ordered In₀.₅Ga₀.₅N (P-4m2)
functional: PBEsol on HSE06 bands + spin-orbit coupling
isotropic average of the electron mobility at T = 300 K: 2844 cm² V⁻¹ s⁻¹
electron mobility in the ab plane at 300 K: 2924 cm² V⁻¹ s⁻¹
electron mobility parallel to c at 300 K: 2683 cm² V⁻¹ s⁻¹
direction-averaged hole drift mobility at 300 K: 119.1 cm² V⁻¹ s⁻¹
μh (⊥ c, 300 K): 126.3 cm² V⁻¹ s⁻¹
out-of-plane (c-axis) hole mobility at 300 K: 104.6 cm² V⁻¹ s⁻¹

ScInYN₃ (P3m1)
functional: PBEsol on HSE06 bands + spin-orbit coupling
isotropic average of the electron mobility at T = 300 K: 173.8 cm² V⁻¹ s⁻¹
electron mobility in the ab plane at 300 K: 180.1 cm² V⁻¹ s⁻¹
electron mobility parallel to c at 300 K: 161.3 cm² V⁻¹ s⁻¹
direction-averaged hole drift mobility at 300 K: 113.3 cm² V⁻¹ s⁻¹
μh (⊥ c, 300 K): 98.83 cm² V⁻¹ s⁻¹
out-of-plane (c-axis) hole mobility at 300 K: 142.1 cm² V⁻¹ s⁻¹

AlN (aluminum nitride), uniaxial strain ∥ [1-100]: -1.2%
functional: PBEsol on HSE06 bands + spin-orbit coupling
isotropic average of the electron mobility at T = 300 K: 805.1 cm² V⁻¹ s⁻¹
longitudinal electron mobility (parallel to stress, 300 K): 911.8 cm² V⁻¹ s⁻¹
average μe perpendicular to the stress direction at T = 300 K: 751.7 cm² V⁻¹ s⁻¹
direction-averaged hole drift mobility at 300 K: 61.60 cm² V⁻¹ s⁻¹
hole mobility along the stress direction at 300 K: 22.73 cm² V⁻¹ s⁻¹
mean hole mobility transverse to the applied stress at 300 K: 81.04 cm² V⁻¹ s⁻¹
experiment: unstrained AlN (P63mc): electron mobility = 426 cm²/(V s); unstrained AlN (wurtzite, P63mc): hole mobility = 14 cm²/(V s) (300 K, intrinsic)

delafossite silver indium oxide (R-3m), (0001) biaxial strain, ε = +0.5%
functional: PBEsol on HSE06 bands + spin-orbit coupling
isotropic average of the electron mobility at T = 300 K: 330.5 cm² V⁻¹ s⁻¹
directionally averaged electron mobility in the plane of the applied strain at T = 300 K: 297.2 cm² V⁻¹ s⁻¹
out-of-plane electron mobility at 300 K under in-plane strain: 397.2 cm² V⁻¹ s⁻¹
direction-averaged hole drift mobility at 300 K: 15.16 cm² V⁻¹ s⁻¹
μp (∥ strained plane, avg., 300 K): 16.63 cm² V⁻¹ s⁻¹
p-type carrier mobility at 300 K, perpendicular to the plane of applied strain: 12.21 cm² V⁻¹ s⁻¹
experiment: AgInO2 (delafossite, R-3m): electron mobility = 1.4 cm²/(V s) (film, 3.3e+20 carriers per cm³, 298 K, Hall mobility, n-type, Sn doped)

rocksalt strontium telluride (Fm-3m)
functional: PBEsol on HSE06 bands + spin-orbit coupling
isotropic average of the electron mobility at T = 300 K: 70.57 cm² V⁻¹ s⁻¹
directionally averaged electron mobility in the plane of the applied strain at T = 300 K: 70.57 cm² V⁻¹ s⁻¹
out-of-plane electron mobility at 300 K under in-plane strain: 70.57 cm² V⁻¹ s⁻¹
direction-averaged hole drift mobility at 300 K: 52.62 cm² V⁻¹ s⁻¹
μp (∥ strained plane, avg., 300 K): 52.62 cm² V⁻¹ s⁻¹
p-type carrier mobility at 300 K, perpendicular to the plane of applied strain: 52.62 cm² V⁻¹ s⁻¹

ordered Ga₀.₅Al₀.₅P (P3m1), uniaxial strain ∥ [0001]: +2%
functional: PBEsol on HSE06 bands + spin-orbit coupling
isotropic average of the electron mobility at T = 300 K: 402.8 cm² V⁻¹ s⁻¹
longitudinal electron mobility (parallel to stress, 300 K): 471.3 cm² V⁻¹ s⁻¹
average μe perpendicular to the stress direction at T = 300 K: 368.5 cm² V⁻¹ s⁻¹
direction-averaged hole drift mobility at 300 K: 169.8 cm² V⁻¹ s⁻¹
hole mobility along the stress direction at 300 K: 108.2 cm² V⁻¹ s⁻¹
mean hole mobility transverse to the applied stress at 300 K: 200.7 cm² V⁻¹ s⁻¹

ZnO (F-43m)
functional: PBEsol on HSE06 bands + spin-orbit coupling
isotropic average of the electron mobility at T = 300 K: 309.0 cm² V⁻¹ s⁻¹
directionally averaged electron mobility in the plane of the applied strain at T = 300 K: 309.0 cm² V⁻¹ s⁻¹
out-of-plane electron mobility at 300 K under in-plane strain: 309.0 cm² V⁻¹ s⁻¹
experiment: ZnO (zincite, P63mc): electron mobility = 200 cm²/(V s) (lattice mobility)

YGaN₂ (P-4m2), (001) biaxial strain, ε = -3%
functional: PBEsol on HSE06 bands + spin-orbit coupling
remark: doubtful
isotropic average of the electron mobility at T = 300 K: 303.1 cm² V⁻¹ s⁻¹
directionally averaged electron mobility in the plane of the applied strain at T = 300 K: 280.2 cm² V⁻¹ s⁻¹
out-of-plane electron mobility at 300 K under in-plane strain: 348.8 cm² V⁻¹ s⁻¹
direction-averaged hole drift mobility at 300 K: 33.98 cm² V⁻¹ s⁻¹
μp (∥ strained plane, avg., 300 K): 22.16 cm² V⁻¹ s⁻¹
p-type carrier mobility at 300 K, perpendicular to the plane of applied strain: 57.60 cm² V⁻¹ s⁻¹